First-principles data

compound & space group & case & method & remark & result \\
\hline
VSe & Cmcm & - & r2SCAN meta-GGA & - & lattice constant a 3.843 Å; lattice constant b 6.373 Å; lattice constant c 6.035 Å \\
MoRuCoSi$_3$ & #160 & vanadium-on-molybdenum substitution (4-fold site), on 1 of 6 sublattice sites & HSEsol & - & density of states within about 0.4 eV of the Fermi level 0.240 states/eV per atom \\
Pb$_2$SSe & #69 & (010) facet, d$_{slab}$ = 15.0 Å & DFT (PBEsol) & - & surface energy 0.25 J/m² \\
Y2ScRh3 & Cmmm & - & r2SCAN+SOC & doubtful & density of states within about 0.2 eV of the Fermi level 0.372 states/eV per atom \\